Computed values

With DFT-PBEsol, we obtain for InGaAsSb (space group Pmm2) ((100) biaxial strain, ε = +0.8%) an energy relative to the unstrained cell of 1.185 meV/atom and a mean in-plane stress, positive in tension of 0.874 GPa.
With DFT-PBEsol, we obtain for TlAlSe2 (space group I4/mcm) (ε_biax = +2.25% in the (100) plane, all other strains zero) an energy relative to the unstrained cell of 6.926 meV/atom and a mean in-plane stress, positive in tension of 1.828 GPa.
Calculations on Ga5AlN6 (space group P31m) (+1% uniaxial strain along [11-20]) with PET-OMat-S (machine-learned potential) yield an energy relative to the unstrained cell of 1.139 meV/atom and a uniaxial stress, positive in tension of 3.077 GPa.
With PBE+D3(BJ), we obtain for In3Ga3S2Se4 (space group Cm) ((001) biaxial strain, ε = -0.75%) an energy relative to the unstrained cell of 0.677 meV/atom and a mean in-plane stress, positive in tension of -0.481 GPa.
With DFT-PBEsol, we obtain for ordered PbTe0.5S0.5 (space group R-3m) ((0001) biaxial strain, ε = +3%) an energy relative to the unstrained cell of 11.26 meV/atom and a mean in-plane stress, positive in tension of 2.014 GPa.
With MACE-MPA-0 (machine-learned potential), we obtain for V3CrO8 (space group Cmmm) (+1.5% biaxial strain in the (001) plane) an energy relative to the unstrained cell of 2.264 meV/atom and a mean in-plane stress, positive in tension of 2.453 GPa.
Calculations on Ni6AuHg (space group P-6m2) (ε_biax = +2.25% in the (11-20) plane, all other strains zero) with PET-OMat-S (machine-learned potential) yield an energy relative to the unstrained cell of 14.24 meV/atom and a mean in-plane stress, positive in tension of 7.443 GPa.
Calculations on CuBiO2 (space group Immm) ((010) biaxial strain, ε = -2.25%) with vdW-DF-C09 yield an energy relative to the unstrained cell of 9.966 meV/atom and a mean in-plane stress, positive in tension of -4.415 GPa.